{"formula": "gaseous AlMe2(NMe3)", "case": "name: dimethyl(trimethylamine)aluminium", "xc": "r2SCAN-D4//ωB97X-D3(BJ)", "remark": "not checked against measurements", "vertical ionization energy [eV]": 5.74, "adiabatic ionization energy (AIE) [eV]": 4.76, "EA (adiabatic) [eV]": -0.01, "anion VDE [eV]": 0.54}
{"formula": "gaseous TaO2", "case": "name: tantalum dioxide", "xc": "r2SCAN-D4//ωB97X-D3(BJ)", "remark": "not checked against measurements", "vertical ionization energy [eV]": 8.81, "adiabatic ionization energy (AIE) [eV]": 8.74, "EA_v [eV]": 1.90, "EA (adiabatic) [eV]": 1.92, "anion VDE [eV]": 1.99}
{"formula": "gaseous GeF(OH)2", "case": "name: fluorodihydroxogermanium", "xc": "CCSD(T)//ωB97X-D3(BJ)", "remark": "not checked against measurements", "vertical ionization energy [eV]": 9.61, "adiabatic ionization energy (AIE) [eV]": 8.34, "EA_v [eV]": 2.03, "EA (adiabatic) [eV]": 2.90, "anion VDE [eV]": 3.79}
{"formula": "gaseous CdMe2", "case": "name: dimethylcadmium", "xc": "PBE0-D3(BJ)//ωB97X-D3(BJ)", "vertical ionization energy [eV]": 8.87}
{"formula": "gaseous MgClI", "case": "name: chloroiodomagnesium", "xc": "ωB97M-V//ωB97X-D3(BJ)", "vertical ionization energy [eV]": 9.91}
{"formula": "gaseous PhCN", "case": "name: benzonitrile", "xc": "B2GP-PLYP-D3(BJ)//ωB97X-D3(BJ)", "vertical ionization energy [eV]": 9.83, "adiabatic ionization energy (AIE) [eV]": 9.65, "EA (adiabatic) [eV]": 0.00}
{"formula": "gaseous Ru(allyl)Cl(CO)2", "case": "name: (allyl)dicarbonylchlororuthenium", "xc": "PBE0-D3(BJ)//ωB97X-D3(BJ)", "remark": "not checked against measurements", "vertical ionization energy [eV]": 8.77, "adiabatic ionization energy (AIE) [eV]": 8.15, "EA_v [eV]": 1.59, "EA (adiabatic) [eV]": 2.01, "anion VDE [eV]": 2.45}
{"formula": "gaseous H2O2", "case": "name: hydrogen peroxide", "xc": "B2GP-PLYP-D3(BJ)//ωB97X-D3(BJ)", "vertical ionization energy [eV]": 11.47, "adiabatic ionization energy (AIE) [eV]": 10.47}
{"formula": "gaseous Ru(C2H4)(CO)2", "case": "name: dicarbonyl(ethylene)ruthenium", "xc": "PBE0-D3(BJ)//ωB97X-D3(BJ)", "remark": "not checked against measurements", "vertical ionization energy [eV]": 8.21, "adiabatic ionization energy (AIE) [eV]": 7.21, "EA_v [eV]": 0.80, "EA (adiabatic) [eV]": 1.56, "anion VDE [eV]": 2.78}
{"formula": "gaseous BBr3(SMe2)", "case": "name: tribromo(dimethyl sulfide)boron", "xc": "PBE0-D3(BJ)//ωB97X-D3(BJ)", "remark": "not checked against measurements", "vertical ionization energy [eV]": 9.12, "AEA to a weakly bound anionic complex of fragments [eV]": 0.91, "VDE of the anion (dissociated into weakly bound fragments) [eV]": 4.29}
{"formula": "gaseous Rh(SiH3)(CO)", "case": "name: carbonyl(silyl)rhodium", "xc": "r2SCAN-D4//ωB97X-D3(BJ)", "remark": "not checked against measurements", "vertical ionization energy [eV]": 8.20, "adiabatic ionization energy (AIE) [eV]": 7.91, "EA_v [eV]": 0.81, "EA (adiabatic) [eV]": 1.28, "anion VDE [eV]": 2.65}
{"formula": "gaseous Nb(OMe)2", "case": "name: dimethoxoniobium", "xc": "ωB97M-V//ωB97X-D3(BJ)", "remark": "not checked against measurements", "vertical ionization energy [eV]": 6.65, "adiabatic ionization energy (AIE) [eV]": 6.58, "EA_v [eV]": 0.51, "EA (adiabatic) [eV]": 0.57, "anion VDE [eV]": 0.56}